| Crystal | System | Theory | Shortest bond length between an Cl atom of the adsorbate and an Ge atom of the surface [Å] | Largest change in Si-Cl bond length on adsorption [Å] |
|---|---|---|---|---|
| SiMe3Cl adsorbed on bare Ge(100), with buckled dimers (p(2×2)) | adsorbed without dissociation, 0.78/nm² | r2SCAN+rVV10 | 2.71 | 0.050 |